Formula & Space group & Functional & Surface energy γ [J m-2] \\
\hline
InAsTe$_3$ (001) surface & P2$_1$/m, no. 11 & r2SCAN+rVV10 & 0.2 \\